Simulation summary

tetragonal SrCuZnGe<sub>2</sub> (100) [I-4m2], thickness t = 6.3 Å by PET-OMat-S (machine-learned potential) → surface energy 0.8 J/m²
monoclinic CuTlSn<sub>2</sub>P<sub>4</sub> [C2] by PBEsol → calculated band gap 0.0 eV
tetragonal ordered Hf<sub>0.5</sub>Zr<sub>0.5</sub>N [P4/mmm] by PBEsol → density of states within about 0.4 eV of the Fermi level 0.316 states/eV per atom, shear modulus (Hill average) 164.3 GPa, Young's modulus (Hill average) 412.5 GPa, energy of mixing from HfN and ZrN in the Fm-3m structure 2.889 meV/atom, Poisson's ratio (Hill average) 0.255, longitudinal speed of sound in a polycrystal 6.839 km/s
triclinic Li<sub>4</sub>Sc<sub>2</sub>BiSbS<sub>8</sub> [P-1] by PBEsol → mean distance from Sb to its 6 nearest neighbours 2.703 Å
InGaAl2P4 [Cm], (010) surface, 3.9 Å film by HSE06@PBE → calculated band gap 2.7 eV
rocksalt strontium sulfide (110) [Fm-3m], thickness t = 16.9 Å by SCAN (remark: doubtful: it includes the strain energy of another functional's geometry) → surface energy 0.9 J/m²
orthorhombic ordered W<sub>0.6</sub>Mo<sub>0.4</sub> [Fmmm] by PBE → density of states within about 0.2 eV of the Fermi level 0.528 states/eV per atom
cubic Laves phase ZrV<sub>2</sub>, Ta<sub>Zr</sub> center, sublattice concentration 1/8 by LDA (remark: doubtful: it includes the strain energy of another functional's geometry) → substitution energy -0.2 eV
orthorhombic In<sub>3</sub>AsSb<sub>2</sub> (100) [Imm2], thickness t = 4.6 Å by PBE → mean distance to the nearest neighbour 2.707 Å, distance between the film's outermost nuclei 3.099 Å, shortest distance between two atoms 2.631 Å
Ga3Se2S [Cm], sheet, 2 layers by PBE+D3(BJ) → electron affinity 4.0 eV
B20 MnSi [P213] by PW91 → net moment 0.4 μB per atom [observed: saturation moment per atom 0.2 μB (below Curie temperature)]
orthorhombic NbTi<sub>3</sub>Si<sub>4</sub> [Pmmm], neutral Nb<sub>Ti</sub> center (next to 8 Si and 4 Ti), simulation box of 32 atoms by r2SCAN → mean outward shift of the defect site's first shell of neighbours 0.025 Å, largest shift of a host atom 0.045 Å
tetragonal CaFCl [P4/nmm], neutral Vac<sub>Cl</sub> center, 24-atom simulation cell, +0.75% equibiaxial strain parallel to (001) by r2SCAN (remark: doubtful) → net spin moment of the cell 1 μB
rocksalt tin selenide [Fm-3m] by PBEsol → lattice constant a 5.936 Å, density 6.279 g/cm³, mean distance to the nearest neighbour 2.968 Å, mean distance from Sn to its 6 nearest neighbours 2.968 Å [observed: a = 6.02 Å (cF8); SnSe (orthorhombic, Pnma): density 6.179 g/cm³ (300 K)]
orthorhombic Ta<sub>2</sub>S<sub>5</sub> [Pmmn] by PBEsol (remark: without LO-TO splitting) → top optical phonon 490 cm⁻¹
ScAgP2S6 [P-31c], sheet, 1 layer by rev-vdW-DF2 → hole mass (harmonic mean over directions) 0.779 m_e
rhombohedral TiInO<sub>3</sub> [R3c] by PBE (remark: doubtful: the cell and its end members may not have kept one structure) → energy of mixing from In2O3 and Ti2O3 in the R-3c structure 89.43 meV/atom
monoclinic MoSeTe [Pm], Br<sub>Se</sub> center (site 1 of 4), sublattice concentration 1/8 by LDA (remark: doubtful: it includes the strain energy of another functional's geometry) → substitution energy -0.5 eV
trigonal ordered In<sub>0.25</sub>Ga<sub>0.75</sub>S [P3m1], Cd<sub>In</sub> center, sublattice concentration 1/4 by PBE+D3(BJ) (remark: doubtful) → net spin moment of the cell 0.187 μB, largest spin moment on one atom 0.013 μB
rhombohedral MgNiO<sub>2</sub> (11-20) [R-3m], thickness t = 9.0 Å by PBE → surface energy 1.9 J/m²
orthorhombic FeCoAs<sub>2</sub> (010) [Pmn2<sub>1</sub>], thickness t = 5.2 Å by PBEsol (remark: doubtful) → calculated band gap 0.0 eV
monoclinic ordered WAsI<sub>0.25</sub>Br<sub>0.75</sub> [Pm] by r²SCAN+D3(BJ) → density of states within about 0.4 eV of the Fermi level 0.398 states/eV per atom, energy of mixing from WAsI and WAsBr in the Pm structure 8.620 meV/atom
tetragonal Ta<sub>2</sub>Ga<sub>3</sub> [P4/m] by PBE → density of states within about 0.4 eV of the Fermi level 0.466 states/eV per atom
monoclinic ordered Sn<sub>0.5</sub>Ge<sub>0.5</sub>Se<sub>0.5</sub>Te<sub>0.5</sub> (010) [Cm], thickness t = 10.4 Å by HSE06 → calculated smallest direct gap 0.924 eV